AuCuSn2 [R-3], -1% biaxial strain in the (0001) plane / PBE+D3(BJ) / mean density of states in a window of roughly ±0.4 eV centred on EF 0.317 states/eV per atom
AlBP2 [P-6m2], at 4.5 GPa / r²SCAN / mean density of states in a window of roughly ±0.4 eV centred on EF 0.268 states/eV per atom
WTi3O8 [#12] / r²SCAN / mean density of states in a window of roughly ±0.4 eV centred on EF 0.380 states/eV per atom / spin polarisation in the vicinity of the Fermi level 57.83 % / largest on-site spin moment 0.900 Bohr magnetons
Pb3Ge8C [#6] / revTPSS / mean density of states in a window of roughly ±0.4 eV centred on EF 0.318 states/eV per atom